{"formula": "wurtzite BeTe", "case": "Ag replacing Be", "xc": "r2SCAN, against HSE06's band edges", "ionisation energy of the Ag acceptor (EA − E_VBM) [eV]": 0.16, "deepest defect level measured from the nearest band edge [eV]": 0.16}